PBEsol ΔSCF on r2SCAN geometries gives oxygen at a substitutional site in diamond-cubic Ge (at the measured lattice, charge 0, atom: Ge with 1 O at 1.85 Å and 3 Ge at 2.44 to 2.56 Å, 1.9 Å from the defect) (remark: such values missed their lab check; one k-point can split like atoms by about 0.3 eV; it made Ge-O's shifts about four times too small) a change in germanium 2p binding energy from its perfect-crystal value of 0.42 eV.

PBE0-D3(BJ) on r2SCAN+rVV10 geometries gives one Ar atom in H-containing amorphous SiBCN (8 at.% H, simulated as Si28B24N54C8H10) (remark: not checked against measurements; the glass is a bond-switching model; in some cells counted from a lower form of the glass) an insertion energy at the most favorable site (from the gas phase, negative when bound, median across 5 cells) of -0.26 eV.